1. (111) surface of germanium with every outermost atom terminated by a single hydrogen atom, etch step (*Ge)GeH3 + HF(g) → *GeH + GeH3F(g) (HF breaking the last Ge-Ge back bond), in-plane cell area of 1.25 nm²: transition-state theory on r²SCAN+rVV10 (remark: this method missed its lab check on barriers) log10 of the forward rate per vacant site (s⁻¹) from the gas at a reactant partial pressure of 1 Torr and 25 °C -23.2, log10 of the forward rate per vacant site (s⁻¹) from the gas at a reactant partial pressure of 1 Torr and 250 °C -12.1, log10 of the forward rate per vacant site (s⁻¹) from the gas at a reactant partial pressure of 1 Torr and 600 °C -6.1, log10 k (k in s⁻¹, reaction from the adsorbed state, 25 °C) -16.5
2. bixbyite-type Y₂O₃(111), hydroxylated, with a bridging OH density of 3.1 nm⁻², reaction O-H* + O-Y(MeCp)2* → (O)2Y(MeCp)* + MeCpH (later ligand exchange; following O-H* + Y(MeCp)3 → O-Y(MeCp)2* + MeCpH; the grafted Y is bonded to one O and one OH of the surface), simulation cell of area 1.94 nm²: r²SCAN+rVV10 zero-point correction to the activation barrier (from the start of the path) -0.09 eV